First-principles data

[the study of a defect (r2SCAN+rVV10, against HSE06's band edges)] ordered MgTe0.8Se0.2 in P3m1, No. 156, silicon incorporated on the selenium sublattice: ΔHf of the defect at EF = E_VBM + Eg/2 in its most favorable growth limit = 2.51 eV
[DFT-r2SCAN] RuZn4 in I4/m (remark: the magnetic order is undecided): magnetic moment = 0.03 μB per atom
[G0W0 with spin-orbit coupling] Ba2BiSbO6 in R-3: computed VBM–CBM gap = 3.01 eV
[DFT-r2SCAN] Fe13Ir3 in P4/mmm: bulk modulus B0 = 206 GPa
[DFT-r2SCAN] AlB2-type ThAl2: elastic shear modulus = 64 GPa, Young modulus = 156 GPa
[r2SCAN+D4] ordered SbTe0.5S2.5 in Cmcm, No. 63: formation energy per atom = -0.08 eV/atom
[the study of adsorption in the RPA (on RPBE's orbitals and r2SCAN+rVV10's structures)] (001) anti-Ruddlesden-Popper Ca4Sb2O surface in I4/mmm, No. 139, sites: 1: hydrogen adsorption energy in the random phase approximation = 1.44 eV
[an optimally tuned hybrid with spin-orbit coupling] barium strontium oxide (Ba5SrO6) in C2/m, No. 12: computed VBM–CBM gap = 4.14 eV
[DFT-PBEsol] ordered Hg0.5Cd0.5Te in P-4m2, No. 115: bulk modulus B0 = 42 GPa
[r2SCAN+rVV10] AgZnGaTe3 in C222: mean atomic volume = 29.5 Å³/atom
[vdW-DF3-opt2] Th2PI2 in P-3m1, No. 164: mean atomic volume = 32.2 Å³/atom
[DFT-r2SCAN] iridium silicide (Ir3Si) in I4/mcm, No. 140, face: (1 0 1), rich: Si: E_surf of the energetically preferred (101) termination in the Si-rich limit = 2.46 J/m2, work function of the energetically preferred (101) termination in the silicon-rich limit = 5.09 eV
[DFT-r2SCAN] intermetallic YZn11 in I41/amd, No. 141: bulk modulus B0 = 97 GPa
[DFT-r2SCAN] magnesium scandium oxide (Mg3ScO4) in Pm-3m, No. 221: magnetic moment = 0.00 μB per atom
[DFT-r2SCAN] Sr6P3N in R-3: computed minimum vertical gap between the valence and conduction bands = 1.35 eV
[r2SCAN+rVV10] potassium indium telluride (K3In2Te4) in P1, No. 1: formation energy per atom = -0.88 eV/atom
[DFT-r2SCAN] (110) intermetallic DyNb2Ga4 surface in I4/mmm, No. 139: γ_surf = 1.70 J/m2
[derived from a search for surface states (r2SCAN)] ZnBeGe2N4 in I-4 (remark: may differ on a face or cut of like energy): fraction of the bulk semilocal band gap retained at the surface = 75 %
[DFT-HSE06] RbKTeO4 in Ama2, No. 40: computed VBM–CBM gap = 4.70 eV
[DFT-r2SCAN] TaCu3 in Pm-3m: magnetic moment = 0.00 μB per atom
[r2SCAN+rVV10] bismuth gallium oxide (Bi5Ga2O12) in C2/m, No. 12, (11-1) facet: γ_surf = 0.66 J/m2
[r2SCAN (on a learned potential's structures, which DFT didn't relax again where its forces were small, with any size correction from that potential's own relaxations)] La2Sn2O7 in Fd-3m, ion: Cu, by: interstitial, directions: 1: diffusion barrier of interstitial copper along the most favourable path = 1.627 eV
[DFT-r2SCAN] Sb3Te2 in R-3m, No. 166: formation energy per atom = -0.04 eV/atom
[DFT-r2SCAN] Y7Al24TiO48 in C2 (remark: the magnetic order is undecided): maximum magnetic moment on an individual atom = 0.73 μ_B, saturation magnetic polarisation Js = 0.01 T, energy of the lowest non-ferromagnetic order relative to the ferromagnetic state = 0.0 meV per magnetic atom
[DFT-r2SCAN] Sr3Ag4Zn4 in Immm: formation energy per atom = -0.24 eV/atom
[DFT-r2SCAN] tau-boride Ni21Sn2B6: formation energy per atom = -0.26 eV/atom
[r2SCAN+rVV10] nickel tin telluride (NiSn15Te16) in R3m, No. 160: crystal density = 6.46 g/cm3, formation energy ΔEcp relative to the most competing phases = 39 meV/atom, atomisation energy per atom = 3.27 eV/atom, electronic density of states at the Fermi level N(EF) = 0.07 per eV per atom
[r2SCAN+rVV10] copper zirconium selenide (Cu3ZrSe3) in R-3, No. 148: mean atomic volume = 18.3 Å³/atom
[DFT-r2SCAN] stannite Ag2ZnGeS4: mean atomic volume = 21.4 Å³/atom
[r2SCAN+rVV10] scandium antimonide (Sc5Sb3) in Pnma, No. 62, (100) facet: γ_surf = 1.21 J/m2
[r2SCAN+rVV10] rubidium arsenide (Rb3As) in P63/mmc, No. 194, (10-10) facet (remark: may be polar): γ_surf = 0.39 J/m2
[r2SCAN+rVV10] intermetallic Na4BaBi2 in R-3m, No. 166: magnetic moment = 0.00 μB per atom